gaseous MoCl(NCMe), name: (acetonitrile)chloromolybdenum / binary-encounter-Bethe (BEB) theory on Hartree-Fock orbitals with an ωB97M-V threshold (remark: not checked against measurements; Hartree-Fock's electronic state may differ from DFT's; a ground state's spin is unsure) / total electron-impact ionization cross section at 50 eV: 14.9 Å² / total electron-impact ionization cross section at 70 eV: 15.5 Å² / total electron-impact ionization cross section at 100 eV: 14.9 Å² / total electron-impact ionization cross section at 200 eV: 11.7 Å² / total electron-impact ionization cross section at 500 eV: 6.81 Å² / total electron-impact ionization cross section at 1000 eV: 4.12 Å²
gaseous BCl(NH3), name: amminechloroboron / binary-encounter-Bethe (BEB) theory on Hartree-Fock orbitals with an ωB97M-V threshold (remark: not checked against measurements) / total electron-impact ionization cross section at 50 eV: 8.70 Å² / total electron-impact ionization cross section at 70 eV: 8.92 Å² / total electron-impact ionization cross section at 100 eV: 8.46 Å² / total electron-impact ionization cross section at 200 eV: 6.49 Å² / total electron-impact ionization cross section at 500 eV: 3.71 Å² / total electron-impact ionization cross section at 1000 eV: 2.23 Å²
gaseous InMe(OAc), name: (acetato)(methyl)indium / binary-encounter-Bethe (BEB) theory on Hartree-Fock orbitals with an ωB97M-V threshold (remark: not checked against measurements) / total electron-impact ionization cross section at 50 eV: 12.3 Å² / total electron-impact ionization cross section at 70 eV: 13.5 Å² / total electron-impact ionization cross section at 100 eV: 13.5 Å² / total electron-impact ionization cross section at 200 eV: 11.3 Å² / total electron-impact ionization cross section at 500 eV: 6.97 Å² / total electron-impact ionization cross section at 1000 eV: 4.33 Å²
gaseous IrCp(CO)(N2), name: carbonyl(cyclopentadienyl)(dinitrogen)iridium / binary-encounter-Bethe (BEB) theory on Hartree-Fock orbitals with an ωB97M-V threshold (remark: not checked against measurements; Hartree-Fock's electronic state may differ from DFT's) / total electron-impact ionization cross section at 50 eV: 19.8 Å² / total electron-impact ionization cross section at 70 eV: 21.3 Å² / total electron-impact ionization cross section at 100 eV: 21.1 Å² / total electron-impact ionization cross section at 200 eV: 17.2 Å² / total electron-impact ionization cross section at 500 eV: 10.4 Å² / total electron-impact ionization cross section at 1000 eV: 6.35 Å²
gaseous Co(CO)2(NO)(N2), name: dicarbonyl(dinitrogen)(nitrosyl)cobalt / binary-encounter-Bethe (BEB) theory on Hartree-Fock orbitals with an ωB97M-V threshold (remark: not checked against measurements; its ionization threshold is unsure; Hartree-Fock's electronic state may differ from DFT's; spin-contaminated) / total electron-impact ionization cross section at 50 eV: 10.3 Å² / total electron-impact ionization cross section at 70 eV: 11.9 Å² / total electron-impact ionization cross section at 100 eV: 12.6 Å² / total electron-impact ionization cross section at 200 eV: 11.4 Å² / total electron-impact ionization cross section at 500 eV: 7.53 Å² / total electron-impact ionization cross section at 1000 eV: 4.80 Å²
gaseous MoCl(NMe2), name: chloro(dimethylamido)molybdenum / binary-encounter-Bethe (BEB) theory on Hartree-Fock orbitals with an ωB97M-V threshold (remark: not checked against measurements; Hartree-Fock's electronic state may differ from DFT's) / total electron-impact ionization cross section at 50 eV: 15.0 Å² / total electron-impact ionization cross section at 70 eV: 15.8 Å² / total electron-impact ionization cross section at 100 eV: 15.3 Å² / total electron-impact ionization cross section at 200 eV: 12.1 Å² / total electron-impact ionization cross section at 500 eV: 7.13 Å² / total electron-impact ionization cross section at 1000 eV: 4.32 Å²
gaseous Mo(PF3)2, name: bis(trifluorophosphine)molybdenum / binary-encounter-Bethe (BEB) theory on Hartree-Fock orbitals with an ωB97M-V threshold (remark: not checked against measurements; Hartree-Fock's electronic state may differ from DFT's; a ground state's spin is unsure) / total electron-impact ionization cross section at 50 eV: 13.7 Å² / total electron-impact ionization cross section at 70 eV: 15.4 Å² / total electron-impact ionization cross section at 100 eV: 15.9 Å² / total electron-impact ionization cross section at 200 eV: 13.9 Å² / total electron-impact ionization cross section at 500 eV: 8.90 Å² / total electron-impact ionization cross section at 1000 eV: 5.60 Å²
gaseous Rh(Me-amd), name: (N,N'-dimethylacetamidinato)rhodium / binary-encounter-Bethe (BEB) theory on Hartree-Fock orbitals with an ωB97M-V threshold (remark: not checked against measurements; Hartree-Fock's electronic state may differ from DFT's; a ground state's spin is unsure) / total electron-impact ionization cross section at 50 eV: 19.9 Å² / total electron-impact ionization cross section at 70 eV: 21.1 Å² / total electron-impact ionization cross section at 100 eV: 20.7 Å² / total electron-impact ionization cross section at 200 eV: 16.7 Å² / total electron-impact ionization cross section at 500 eV: 9.98 Å² / total electron-impact ionization cross section at 1000 eV: 6.09 Å²
gaseous W(NO), name: nitrosyltungsten / binary-encounter-Bethe (BEB) theory on Hartree-Fock orbitals with an ωB97M-V threshold (remark: not checked against measurements; Hartree-Fock's electronic state may differ from DFT's; a ground state's spin is unsure; spin-contaminated) / total electron-impact ionization cross section at 50 eV: 8.33 Å² / total electron-impact ionization cross section at 70 eV: 8.69 Å² / total electron-impact ionization cross section at 100 eV: 8.47 Å² / total electron-impact ionization cross section at 200 eV: 6.84 Å² / total electron-impact ionization cross section at 500 eV: 4.11 Å² / total electron-impact ionization cross section at 1000 eV: 2.52 Å²
gaseous BeMe, name: methylberyllium / binary-encounter-Bethe (BEB) theory on Hartree-Fock orbitals with an ωB97M-V threshold (remark: not checked against measurements) / total electron-impact ionization cross section at 50 eV: 5.46 Å² / total electron-impact ionization cross section at 70 eV: 5.48 Å² / total electron-impact ionization cross section at 100 eV: 5.11 Å² / total electron-impact ionization cross section at 200 eV: 3.83 Å² / total electron-impact ionization cross section at 500 eV: 2.16 Å² / total electron-impact ionization cross section at 1000 eV: 1.29 Å²
gaseous WCp(CO)(NO), name: carbonyl(cyclopentadienyl)(nitrosyl)tungsten / binary-encounter-Bethe (BEB) theory on Hartree-Fock orbitals with an ωB97M-V threshold (remark: not checked against measurements; its ionization threshold is unsure; Hartree-Fock's electronic state may differ from DFT's; a ground state's spin is unsure) / total electron-impact ionization cross section at 50 eV: 19.9 Å² / total electron-impact ionization cross section at 70 eV: 21.2 Å² / total electron-impact ionization cross section at 100 eV: 21.0 Å² / total electron-impact ionization cross section at 200 eV: 17.0 Å² / total electron-impact ionization cross section at 500 eV: 10.2 Å² / total electron-impact ionization cross section at 1000 eV: 6.24 Å²
gaseous HfCp2Br, name: bromobis(cyclopentadienyl)hafnium / binary-encounter-Bethe (BEB) theory on Hartree-Fock orbitals with an ωB97M-V threshold (remark: not checked against measurements; Hartree-Fock's electronic state may differ from DFT's) / total electron-impact ionization cross section at 50 eV: 28.8 Å² / total electron-impact ionization cross section at 70 eV: 30.0 Å² / total electron-impact ionization cross section at 100 eV: 28.8 Å² / total electron-impact ionization cross section at 200 eV: 22.4 Å² / total electron-impact ionization cross section at 500 eV: 13.0 Å² / total electron-impact ionization cross section at 1000 eV: 7.85 Å²
gaseous SiEt(OMe)2, name: ethyldimethoxosilicon / binary-encounter-Bethe (BEB) theory on Hartree-Fock orbitals with an ωB97M-V threshold (remark: not checked against measurements) / total electron-impact ionization cross section at 50 eV: 15.5 Å² / total electron-impact ionization cross section at 70 eV: 16.7 Å² / total electron-impact ionization cross section at 100 eV: 16.5 Å² / total electron-impact ionization cross section at 200 eV: 13.3 Å² / total electron-impact ionization cross section at 500 eV: 7.92 Å² / total electron-impact ionization cross section at 1000 eV: 4.82 Å²
gaseous ZrEtCl2, name: dichloro(ethyl)zirconium / binary-encounter-Bethe (BEB) theory on Hartree-Fock orbitals with an ωB97M-V threshold (remark: not checked against measurements; Hartree-Fock's electronic state may differ from DFT's) / total electron-impact ionization cross section at 50 eV: 15.4 Å² / total electron-impact ionization cross section at 70 eV: 16.1 Å² / total electron-impact ionization cross section at 100 eV: 15.5 Å² / total electron-impact ionization cross section at 200 eV: 12.1 Å² / total electron-impact ionization cross section at 500 eV: 7.00 Å² / total electron-impact ionization cross section at 1000 eV: 4.22 Å²
gaseous YCp3, name: tris(cyclopentadienyl)yttrium / binary-encounter-Bethe (BEB) theory on Hartree-Fock orbitals with an ωB97M-V threshold (remark: not checked against measurements; Hartree-Fock's electronic state may differ from DFT's) / total electron-impact ionization cross section at 50 eV: 34.9 Å² / total electron-impact ionization cross section at 70 eV: 36.7 Å² / total electron-impact ionization cross section at 100 eV: 35.5 Å² / total electron-impact ionization cross section at 200 eV: 28.0 Å² / total electron-impact ionization cross section at 500 eV: 16.3 Å² / total electron-impact ionization cross section at 1000 eV: 9.89 Å²
gaseous MnCp(NH2), name: amido(cyclopentadienyl)manganese / binary-encounter-Bethe (BEB) theory on Hartree-Fock orbitals with an ωB97M-V threshold (remark: not checked against measurements; Hartree-Fock's electronic state may differ from DFT's) / total electron-impact ionization cross section at 50 eV: 15.6 Å² / total electron-impact ionization cross section at 70 eV: 16.5 Å² / total electron-impact ionization cross section at 100 eV: 16.3 Å² / total electron-impact ionization cross section at 200 eV: 13.2 Å² / total electron-impact ionization cross section at 500 eV: 7.96 Å² / total electron-impact ionization cross section at 1000 eV: 4.89 Å²
gaseous MoCp(NO), name: (cyclopentadienyl)(nitrosyl)molybdenum / binary-encounter-Bethe (BEB) theory on Hartree-Fock orbitals with an ωB97M-V threshold (remark: not checked against measurements; its ionization threshold is unsure; Hartree-Fock's electronic state may differ from DFT's; a ground state's spin is unsure; spin-contaminated) / total electron-impact ionization cross section at 50 eV: 16.9 Å² / total electron-impact ionization cross section at 70 eV: 18.0 Å² / total electron-impact ionization cross section at 100 eV: 17.8 Å² / total electron-impact ionization cross section at 200 eV: 14.5 Å² / total electron-impact ionization cross section at 500 eV: 8.66 Å² / total electron-impact ionization cross section at 1000 eV: 5.29 Å²
gaseous SiMe, name: methylsilicon / binary-encounter-Bethe (BEB) theory on Hartree-Fock orbitals with an ωB97M-V threshold (remark: not checked against measurements) / total electron-impact ionization cross section at 50 eV: 7.39 Å² / total electron-impact ionization cross section at 70 eV: 7.29 Å² / total electron-impact ionization cross section at 100 eV: 6.69 Å² / total electron-impact ionization cross section at 200 eV: 4.91 Å² / total electron-impact ionization cross section at 500 eV: 2.71 Å² / total electron-impact ionization cross section at 1000 eV: 1.60 Å²
gaseous Ru(CO)(PF3), name: carbonyl(trifluorophosphine)ruthenium / binary-encounter-Bethe (BEB) theory on Hartree-Fock orbitals with an ωB97M-V threshold (remark: not checked against measurements; Hartree-Fock's electronic state may differ from DFT's; a ground state's spin is unsure) / total electron-impact ionization cross section at 50 eV: 12.1 Å² / total electron-impact ionization cross section at 70 eV: 13.4 Å² / total electron-impact ionization cross section at 100 eV: 13.7 Å² / total electron-impact ionization cross section at 200 eV: 11.9 Å² / total electron-impact ionization cross section at 500 eV: 7.53 Å² / total electron-impact ionization cross section at 1000 eV: 4.71 Å²
gaseous Ru(PMe3), name: (trimethylphosphine)ruthenium / binary-encounter-Bethe (BEB) theory on Hartree-Fock orbitals with an ωB97M-V threshold (remark: not checked against measurements; Hartree-Fock's electronic state may differ from DFT's) / total electron-impact ionization cross section at 50 eV: 17.2 Å² / total electron-impact ionization cross section at 70 eV: 17.8 Å² / total electron-impact ionization cross section at 100 eV: 17.1 Å² / total electron-impact ionization cross section at 200 eV: 13.4 Å² / total electron-impact ionization cross section at 500 eV: 7.79 Å² / total electron-impact ionization cross section at 1000 eV: 4.72 Å²
gaseous InMe(SMe), name: (methanethiolato)(methyl)indium / binary-encounter-Bethe (BEB) theory on Hartree-Fock orbitals with an ωB97M-V threshold (remark: not checked against measurements) / total electron-impact ionization cross section at 50 eV: 13.8 Å² / total electron-impact ionization cross section at 70 eV: 14.2 Å² / total electron-impact ionization cross section at 100 eV: 13.5 Å² / total electron-impact ionization cross section at 200 eV: 10.6 Å² / total electron-impact ionization cross section at 500 eV: 6.22 Å² / total electron-impact ionization cross section at 1000 eV: 3.79 Å²
gaseous TaCl2(OEt), name: dichloro(ethoxo)tantalum / binary-encounter-Bethe (BEB) theory on Hartree-Fock orbitals with an ωB97M-V threshold (remark: not checked against measurements; Hartree-Fock's electronic state may differ from DFT's; spin-contaminated) / total electron-impact ionization cross section at 50 eV: 16.6 Å² / total electron-impact ionization cross section at 70 eV: 17.5 Å² / total electron-impact ionization cross section at 100 eV: 17.0 Å² / total electron-impact ionization cross section at 200 eV: 13.5 Å² / total electron-impact ionization cross section at 500 eV: 7.91 Å² / total electron-impact ionization cross section at 1000 eV: 4.79 Å²
gaseous HfCp2(OMe), name: bis(cyclopentadienyl)(methoxo)hafnium / binary-encounter-Bethe (BEB) theory on Hartree-Fock orbitals with an ωB97M-V threshold (remark: not checked against measurements; Hartree-Fock's electronic state may differ from DFT's) / total electron-impact ionization cross section at 50 eV: 29.1 Å² / total electron-impact ionization cross section at 70 eV: 30.7 Å² / total electron-impact ionization cross section at 100 eV: 29.8 Å² / total electron-impact ionization cross section at 200 eV: 23.6 Å² / total electron-impact ionization cross section at 500 eV: 13.9 Å² / total electron-impact ionization cross section at 1000 eV: 8.41 Å²
gaseous Zn(OH)(Me-amd), name: (N,N'-dimethylacetamidinato)(hydroxo)zinc / binary-encounter-Bethe (BEB) theory on Hartree-Fock orbitals with an ωB97M-V threshold (remark: not checked against measurements) / total electron-impact ionization cross section at 50 eV: 16.2 Å² / total electron-impact ionization cross section at 70 eV: 17.8 Å² / total electron-impact ionization cross section at 100 eV: 17.8 Å² / total electron-impact ionization cross section at 200 eV: 14.9 Å² / total electron-impact ionization cross section at 500 eV: 9.28 Å² / total electron-impact ionization cross section at 1000 eV: 5.80 Å²